Computed values

- dissociation of adsorbed AlI2 into adsorbed AlI and I on Cu(111): RPBE//rev-vdW-DF2 (remark: the saddle has no imaginary mode on a rigid slab) ETS − EIS, with the adsorbed reactant as initial state 0.00 eV
- an isolated pair of neutral Cl and Te atoms, lowest electronic state found, head-on collision, by centre-of-mass energy: scalar-relativistic r2SCAN (remark: not checked against measurements) minimum interatomic separation R_min in a collision at 1 eV 1.840 angstrom, minimum interatomic separation R_min in a collision at 3 eV 1.764 angstrom, minimum interatomic separation R_min in a collision at 10 eV 1.610 angstrom, minimum interatomic separation R_min in a collision at 30 eV 1.401 angstrom, minimum interatomic separation R_min in a collision at 100 eV 1.113 angstrom, minimum interatomic separation R_min in a collision at 300 eV 0.837 angstrom
- amorphous InGaZnO4 with 6.9 OH/nm², reaction O-SiH2(NEt2)* + H2O → O-SiH2(OH)* + HNEt2 (co-reactant's ligand exchange; following O-H* + SiH2(NEt2)2 → O-SiH2(NEt2)* + HNEt2; the grafted Si is bonded to one O of the surface), 1.16 nm² cell: HSE06-D3(BJ)//r2SCAN+rVV10 (remark: not checked against measurements; one patch of a glass that a learned potential made) reactant adsorption energy (negative if bound) -0.80 eV, reaction energy after desorption of the gaseous product, relative to the separated reactants -0.19 eV, energy of reaction from isolated reactants to isolated products, at the best site identified -0.40 eV, pre-desorption reaction energy, from separated reactants to adsorbed products -1.00 eV, desorption energy of the gaseous product 0.80 eV
- amorphous SiO2 with an OH coverage of 4.1 nm⁻², etch step (*O)3SiF + HF(g) + H2O(g) → (*O)2SiF2 + *OH + H2O(g) (HF breaking the Si-O back bond, with H2O as the proton's relay), at a site where one Si atom starts bonded to F at 1.58, O at 1.60, O at 1.61, O at 1.63 Å, 1.45 nm² cell: r2SCAN+rVV10 (remark: one patch of a glass that a learned potential made; one site of one small amorphous model; the reference surface relaxed to a lower form; the surface is metastable, as it has a lower form) ZPE(TS) − ZPE(adsorbed state) -0.01 eV, ΔZPE of the transition state relative to the separated reactants 0.16 eV, ΔZPE of co-adsorption of both reactants, pre-reaction 0.17 eV, ZPE correction to the reaction energy (separated reactants → separated products) 0.09 eV
- amorphous Ga-Zn oxide (Ga:Zn = 5:1), O atom (neighbours Ga at 1.82 Å (which has 4 O), Ga at 1.87 Å (4 O), Ga at 2.00 Å (4 O); 2.22 Å from the defect) at an O vacancy (charge +1; the missing O was bonded to 2 Ga and 1 Zn; nearest metals Ga at 1.8 Å, Ga at 2.1 Å, Zn at 2.4 Å, Ga at 2.8 Å and Ga at 3.2 Å): LAK on r2SCAN geometries (remark: a learned potential made the glass; this form is never the stable one in HSE06) integrated s spin density within the atom's PAW sphere 0.011 electrons, spin-up minus spin-down p occupancy of the atom's PAW sphere 0.060 electrons
- the gas-phase dissociation SiH(NMe2) → Si(NMe2) + H: CCSD(T)//ωB97X-D3(BJ) (remark: not checked against measurements) BDE(0 K) 3.22 eV
- Bi-doped polar orthorhombic HfO2 (Pca2₁) with Bi on 12.5% of cation sites and charge-compensating vacancies on 3.12% of O sites, stress-free, one quasi-random Hf28Bi4O62 cell, uniform polarization reversal with oxygen crossing the cation planes, through Pbcm: DFT-r2SCAN (remark: the same calculation in r2SCAN+rVV10 missed its lab check; real films switch at far lower fields) homogeneous-switching coercive field from the path's steepest slope, forward 18.9 MV/cm, intrinsic switching field from the maximum slope of the energy path, backward 16.4 MV/cm
- La-substituted wurtzite Al0.67Sc0.33N (16.7% cation-site substitution), stress-free, one quasi-random Al24Sc16La8N48 cell, single domain: DFT (LDA) (remark: not checked against measurements) e33 2.35 C/m², e31 -0.76 C/m², e15 -0.55 C/m², effective piezoelectric stress coefficient e31,f of a clamped film -2.25 C/m²